First-principles data

Calculations on SrInN in P4/nmm with r2SCAN+D3(BJ)-ATM yield an E<sub>f</sub> of -0.65 eV/atom.
With SCAN+rVV10, we obtain for VAlO<sub>3</sub> in P2<sub>1</sub>/m (remark: not the ground state; doubtful: it includes the strain energy of another functional's geometry) an E<sub>f</sub> of -2.98 eV/atom.
Calculations on Cu2W2O7 in P-1 with r2SCAN yield an E<sub>f</sub> of -1.75 eV/atom.
With HSE06, we obtain for Pt<sub>2</sub>PdGe<sub>4</sub> in R-3m (remark: doubtful: it includes the strain energy of another functional's geometry) an E<sub>f</sub> of -0.44 eV/atom.
With HSE06, we obtain for Pd<sub>2</sub>PtGe<sub>2</sub> in Cmc2<sub>1</sub> (remark: doubtful: it includes the strain energy of another functional's geometry) an E<sub>f</sub> of -0.57 eV/atom.
Calculations on FeCoNi in P4/mmm with MACE-MPA-0 (machine-learned potential) yield an E<sub>f</sub> of 0.01 eV/atom.
Calculations on NbC<sub>2</sub> in P6<sub>3</sub>/mmc with MS2 (remark: doubtful: it includes the strain energy of another functional's geometry) yield an E<sub>f</sub> of 0.78 eV/atom.
With r2SCAN, we obtain for Fe<sub>3</sub>Pt<sub>2</sub>Ni<sub>5</sub> in P2/m (remark: doubtful: it includes the strain energy of another functional's geometry) an E<sub>f</sub> of -0.11 eV/atom.
With PET-OMAD-S (machine-learned potential), we obtain for YZn<sub>4</sub>Ga<sub>2</sub> in Cmmm an E<sub>f</sub> of -0.33 eV/atom.
Calculations on Sr2ZnPAs in Cmc21 with optB86b-vdW (remark: doubtful: it includes the strain energy of another functional's geometry) yield an E<sub>f</sub> of -1.01 eV/atom.
With AM05, we obtain for Ta<sub>2</sub>Ru in P4/mmm (remark: doubtful: it includes the strain energy of another functional's geometry) an E<sub>f</sub> of -0.25 eV/atom.
Calculations on Rb<sub>3</sub>TlLa<sub>2</sub>In<sub>2</sub>O<sub>8</sub> in C2/m with r2SCAN yield an E<sub>f</sub> of -2.16 eV/atom.
Calculations on Y<sub>2</sub>PdPtGa<sub>4</sub>Al<sub>8</sub> in I4/mmm with PBEsol yield an E<sub>f</sub> of -0.58 eV/atom.
Calculations on a two-dimensional (2D) nanosheet of Ca<sub>2</sub>HgBr<sub>6</sub> in C2/m (1 layer) with LDA (remark: doubtful: it includes the strain energy of another functional's geometry) yield an E<sub>f</sub> of -1.82 eV/atom.
Calculations on ordered Mg<sub>0.2</sub>Hg<sub>0.8</sub>Te in R3m with PBEsol yield an E<sub>f</sub> of -0.28 eV/atom.
Calculations on RhPoAt in C2/m with r2SCAN+D3(BJ) yield an E<sub>f</sub> of -0.35 eV/atom.